Simulation summary

Calculations on Al$_{4}$Si$_{3}$GeO$_{14}$ in R$\bar{3}$m, #166 with evGW@r2SCAN yield a strong optical absorption onset E$_{onset}$ at 10 μm⁻¹ of 7.405 eV, a reflectivity at 589 nm of 7.048 %, an index of refraction at 589 nm of 1.723, an imaginary refractive index (589 nm) of 0.000, an index of refraction at 193 nm of 1.924 and an imaginary refractive index (193 nm) of 0.007.

Calculations on Hf$_{2}$AgCuK$_{2}$S$_{6}$ in Amm2, #38 with GAM yield a strong optical absorption onset E$_{onset}$ at 10 μm⁻¹ of 2.370 eV, a reflectivity at 589 nm of 27.95 %, an index of refraction at 589 nm of 3.224, an imaginary refractive index (589 nm) of 0.240, an index of refraction at 193 nm of 2.079 and an imaginary refractive index (193 nm) of 1.635.